According to DFT-PBE, the (110) face of chalcopyrite CuInSe₂ (I4̄2d, No. 122) (6.2 Å slab) has a mean distance to the nearest neighbour of 2.435 Å, a distance between the film's outermost nuclei of 4.570 Å and a shortest distance between two atoms of 2.357 Å.
According to DFT-PBEsol, the (100) face of zirconium nitride Zr₂N (P4₂/mnm, No. 136) (13.4 Å slab) has a mean distance to the nearest neighbour of 2.227 Å, a distance between the film's outermost nuclei of 12.40 Å and a shortest distance between two atoms of 2.126 Å.
According to DFT-PBEsol, the (112̄0) face of scandium indium aluminum nitride ScInAlN₃ (P3m1, No. 156) (9.4 Å slab) has a mean distance to the nearest neighbour of 2.057 Å, a distance between the film's outermost nuclei of 8.061 Å and a shortest distance between two atoms of 1.894 Å.
According to rev-vdW-DF2, a two-dimensional structure of tin oxide SnO (Pbcm, No. 57) (1-layer) has a mean distance to the nearest neighbour of 2.144 Å, a height between the outermost atoms of 2.669 Å, a lattice constant a of 4.478 Å and a lattice constant b of 5.597 Å.
According to DFT-PBE, the (010) face of Si₂P₂O (Cmc2₁, No. 36) (12.7 Å slab) has a mean distance to the nearest neighbour of 1.884 Å, a distance between the film's outermost nuclei of 11.20 Å and a shortest distance between two atoms of 1.667 Å.
According to DFT (LDA), the (101̄0) face of rubidium carbide RbC₈ (P6/mmm, No. 191) (4.3 Å slab) has a mean distance to the nearest neighbour of 1.459 Å, a distance between the film's outermost nuclei of 3.514 Å and a shortest distance between two atoms of 1.236 Å.
According to DFT-r2SCAN, the (010) surface of YNbO4 (Imm2) (9.9 Å film) has a mean distance to the nearest neighbour of 1.938 Å, a distance between the film's outermost nuclei of 9.220 Å and a shortest distance between two atoms of 1.712 Å.
According to DFT-PBEsol, the (001) face of scheelite-type HfGeO₄ (5.2 Å slab) has a mean distance to the nearest neighbour of 1.843 Å, a distance between the film's outermost nuclei of 4.372 Å and a shortest distance between two atoms of 1.797 Å.
According to DFT-PBE, the (110) face of half-Heusler LiCdAs (4.5 Å slab) has a mean distance to the nearest neighbour of 2.665 Å, a distance between the film's outermost nuclei of 2.517 Å and a shortest distance between two atoms of 2.643 Å.
At the DFT-PBE level, the (001) face of stishovite (SiO₂) (6.7 Å slab) shows a mean distance to the nearest neighbour of 1.718 Å, a distance between the film's outermost nuclei of 5.652 Å and a shortest distance between two atoms of 1.669 Å.
At the DFT-PBE level, the (100) surface of Rb2SnO2 (P212121) (8.8 Å film) shows a mean distance to the nearest neighbour of 2.345 Å, a distance between the film's outermost nuclei of 5.987 Å and a shortest distance between two atoms of 2.016 Å.
At the DFT-PBE level, the (010) face of cobalt copper silicide CoCuSi₂ (Pmn2₁, No. 31) (5.2 Å slab) shows a mean distance to the nearest neighbour of 2.321 Å, a distance between the film's outermost nuclei of 4.013 Å and a shortest distance between two atoms of 2.256 Å.
According to rev-vdW-DF2, a two-dimensional structure of ZrSSe (P3m1, No. 156) (3-layer) has a mean distance to the nearest neighbour of 2.609 Å, a height between the outermost atoms of 15.07 Å and a mean spacing of the layers of 6.019 Å.
At the DFT (LDA) level, the (100) face of Ca-Au-Pb compound Ca₂Au₂Pb (P4/mbm, No. 127) (3.9 Å slab) shows a mean distance to the nearest neighbour of 2.890 Å, a distance between the film's outermost nuclei of 2.238 Å and a shortest distance between two atoms of 2.863 Å.
According to DFT-PBEsol, the (100) face of MnP-type NiSi (5.1 Å slab) has a mean distance to the nearest neighbour of 2.262 Å, a distance between the film's outermost nuclei of 4.151 Å and a shortest distance between two atoms of 2.247 Å.
At the PBE+D3(BJ) level, a two-dimensional structure of InSbSTe₂ (R3m, No. 160) (1-layer) shows a mean distance to the nearest neighbour of 2.846 Å, a height between the outermost atoms of 6.831 Å and a lattice constant a of 4.144 Å.
At the DFT-PBE level, the (001) face of ferrite (Fe) (8.5 Å slab) shows a mean distance to the nearest neighbour of 2.453 Å, a distance between the film's outermost nuclei of 7.169 Å and a shortest distance between two atoms of 2.442 Å.
According to DFT-PBE, a film, in (110) orientation, of indium arsenide InAs (thickness ≈ 13 Å, P substituted for the outermost As) has a mean distance to the nearest neighbour of 2.622 Å, a height between the outermost atoms of 11.17 Å and a distance from a replaced site to the nearest atom of the rest of the film of 2.578 Å.
According to DFT-PBE, the (100) face of Ta-Ga compound Ta₂Ga₃ (P4/m, No. 83) (22.4 Å slab) has a mean distance to the nearest neighbour of 2.693 Å, a distance between the film's outermost nuclei of 21.57 Å and a shortest distance between two atoms of 2.642 Å.
At the DFT-PBEsol level, the (100) surface of MnP-type PdSi (Pnma) (11.1 Å film) shows a mean distance to the nearest neighbour of 2.407 Å, a distance between the film's outermost nuclei of 10.01 Å and a shortest distance between two atoms of 2.361 Å.
At the DFT-PBE level, the (110) face of silver selenide AgSe (F4̄3m, No. 216) (4.2 Å slab) shows a mean distance to the nearest neighbour of 2.487 Å, a distance between the film's outermost nuclei of 2.469 Å and a shortest distance between two atoms of 2.487 Å.
According to DFT-PBE, the (112̄0) face of HfSiC₂ (R3m, No. 160) (5.0 Å slab) has a mean distance to the nearest neighbour of 1.936 Å, a distance between the film's outermost nuclei of 3.569 Å and a shortest distance between two atoms of 1.819 Å.
At the DFT-PBEsol level, the (010) face of ordered Sr₀.₅Ca₀.₅Cd₂Sb₂ (C2/m, No. 12) (9.4 Å slab) shows a mean distance to the nearest neighbour of 2.904 Å, a distance between the film's outermost nuclei of 7.499 Å and a shortest distance between two atoms of 2.800 Å.
According to DFT-PBE, the (110) face of chalcopyrite MgSiN₂ (9.8 Å slab) has a mean distance to the nearest neighbour of 1.806 Å, a distance between the film's outermost nuclei of 8.567 Å and a shortest distance between two atoms of 1.645 Å.
At the DFT-PBEsol level, the (110) face of Heusler TiFe₂Sn (6.3 Å slab) (remark: doubtful) shows a mean distance to the nearest neighbour of 2.480 Å, a distance between the film's outermost nuclei of 4.737 Å and a shortest distance between two atoms of 2.413 Å.
At the DFT-PBE level, the (112̄0) face of Mg₂PCl (P3m1, No. 156) (7.9 Å slab) shows a mean distance to the nearest neighbour of 2.482 Å, a distance between the film's outermost nuclei of 6.980 Å and a shortest distance between two atoms of 2.448 Å.
According to DFT-PBEsol, the (112̄0) face of lithium iron nitride LiFeN (P6₃mc, No. 186) (7.3 Å slab) (remark: doubtful) has a mean distance to the nearest neighbour of 1.850 Å, a distance between the film's outermost nuclei of 6.167 Å and a shortest distance between two atoms of 1.713 Å.
According to DFT-PBE, the (001) face of indium scandium oxide InScO₃ (C2/m, No. 12) (6.6 Å slab) has a mean distance to the nearest neighbour of 2.118 Å, a distance between the film's outermost nuclei of 4.441 Å and a shortest distance between two atoms of 2.064 Å.
At the DFT-PBE level, the (101̄1) face of lithium hafnium nitride Li₂HfN₂ (P3̄m1, No. 164) (10.0 Å slab) shows a mean distance to the nearest neighbour of 1.984 Å, a distance between the film's outermost nuclei of 11.59 Å and a shortest distance between two atoms of 1.834 Å.
At the DFT-PBEsol level, a film, in (110) orientation, of Ga-Cu compound Ga₂Cu (thickness ≈ 10 Å, Co substituted for the outermost Ga) shows a mean distance to the nearest neighbour of 2.363 Å, a height between the outermost atoms of 8.406 Å and a distance from a replaced site to the nearest atom of the rest of the film of 2.402 Å.
According to DFT-PBE, the (112̄0) face of ordered Cd₀.₄Zn₀.₆S₀.₆Te₀.₄ (R3m, No. 160) (6.3 Å slab) has a mean distance to the nearest neighbour of 2.453 Å, a distance between the film's outermost nuclei of 5.170 Å and a shortest distance between two atoms of 2.283 Å.
At the DFT-PBEsol level, the (010) face of lanthanum yttrium scandium oxide LaYSc₂O₆ (Cm, No. 8) (6.9 Å slab) shows a mean distance to the nearest neighbour of 2.042 Å, a distance between the film's outermost nuclei of 5.623 Å and a shortest distance between two atoms of 1.886 Å.